* SrSnS2 in Pmc2_1, phosphorus on the sulfur site (next to 4 Sn and 2 Sr), 1 in 16: r²SCAN (remark: doubtful: it includes the strain energy of another functional's geometry) ΔE_sub 1.76 eV
* AuAg12Sn3 in Amm2, zinc on the tin site (site 1 of 2), 1 in 6: r²SCAN a 4.804 Å, unit-cell parameter b 11.82 Å, lattice parameter c 10.22 Å, average distance from the dopant site to its 12 nearest neighbors 2.890 Å, relative variation of the volume per atom -1.590 %
* PbCdSn2Se4 in Pm, neutral tin monovacancy (site 1 of 2), 32-atom cell, from the pure elements: rVV10 E_form 1.25 eV
* c-TiS2, germanium on the titanium site, 1 in 16: PBEsol ΔE_sub 3.71 eV
* WFe5Al4(110) in P4/mmm, 8.1 Å film: r²SCAN near-Fermi-level density of states (DOS, window half-width ≈ 0.2 eV) 0.505 states/eV per atom, spin polarization near EF -17.50 %, maximum atom-resolved spin moment 2.724 μ_B
* Nb3CrAl2C2 in P3m1, (11-20) surface, 7.6 Å film: r²SCAN near-Fermi-level density of states (DOS, window half-width ≈ 0.2 eV) 0.559 states/eV per atom, spin polarization near EF 18.56 %, maximum atom-resolved spin moment 2.723 μ_B
* Ni5Al in P-62m, (10-10) surface, 3.7 Å film: r²SCAN+rVV10 calculated energy band gap 0.00 eV
* RhCo3Ni2 in P3m1, (11-20) surface, 7.6 Å film: HSE06 (remark: doubtful: the run may have ended in a false, metastable or unconverged electronic or spin state) near-Fermi-level density of states (DOS, window half-width ≈ 0.2 eV) 0.215 states/eV per atom, spin polarization near EF 23.48 %, maximum atom-resolved spin moment 2.243 μ_B
* PdAu2(10-11) in R-3m, 13.5 Å film: r²SCAN workfunction 5.09 eV
* Ti3Cu2Al4 in C2/m, (001) surface, 6.8 Å film: HSE06 near-Fermi-level density of states (DOS, window half-width ≈ 0.2 eV) 0.406 states/eV per atom
* Sr3Ir4Sn4 in I-42m, neutral tin antisite on the iridium site, 33-atom cell, from the pure elements: vdW-DF-C09 (remark: doubtful: it includes the strain energy of another functional's geometry) E_form 1.01 eV
* Ca2LaCu in P4mm, silver on the copper site, 1 in 8: r²SCAN near-Fermi-level density of states (DOS, window half-width ≈ 0.4 eV) 1.057 states/eV per atom
* Sc2RuZn2 in I4/mmm, copper on the zinc site, 1 in 10: PBEsol ΔE_sub -0.17 eV
* NiCuAl4 in P-3m1, neutral aluminum monovacancy (12-fold site), 24-atom cell: r²SCAN near-Fermi-level density of states (DOS, window half-width ≈ 0.4 eV) 0.368 states/eV per atom
* Sr2Au4Al3Ge in P-4m2: HSE06 near-Fermi-level density of states (DOS, window half-width ≈ 0.4 eV) 0.349 states/eV per atom
* TaW3S7Se in Cm, neutral sulfur monovacancy (site 2 of 7), 24-atom cell: r²SCAN+D3(BJ) near-Fermi-level density of states (DOS, window half-width ≈ 0.4 eV) 0.285 states/eV per atom